{"formula": "amorphous InGaZnO4", "case": "O vacancy holding one H (charge 0; as H on metal; the missing O was bonded to 1 In, 2 Ga and 1 Zn; nearest metals Ga at 1.8 Å, Zn at 2.1 Å, In at 2.3 Å, Ga at 2.4 Å and In at 3.3 Å)", "xc": "LAK on r2SCAN geometries", "remark": "not checked against measurements; a learned potential made the glass; it may ionize in a larger cell; this form is never the stable one in HSE06", "rms width of the whole ESR spectrum from In, Ga and H hyperfine coupling [mT]": 336.9, "standard deviation σ of the entire In, Ga and H hyperfine pattern in ESR after removing the nucleus with the largest contribution [mT]": 16.4, "normalized participation ratio of the spin density (~170-atom cell)": 0.054}
{"formula": "non-crystalline In-Ga oxide of metal composition In:Ga = 1:5", "case": "O vacancy with one H 3.1 Å away (charge 0; as a hydroxyl; the missing O was bonded to 1 In and 2 Ga; the metals nearest to the vacant site are Ga at 1.5 Å, Ga at 1.5 Å, Ga at 3.0 Å, In at 3.0 Å and In at 3.4 Å)", "xc": "HSE06 on r2SCAN geometries", "remark": "not checked against measurements; a learned potential made the glass; this form is never the stable one in HSE06", "rms width of the whole ESR spectrum from In, Ga and H hyperfine coupling [mT]": 157.9, "standard deviation σ of the entire In, Ga and H hyperfine pattern in ESR after removing the nucleus with the largest contribution [mT]": 24.7, "normalized participation ratio of the spin density (~180-atom cell)": 0.018}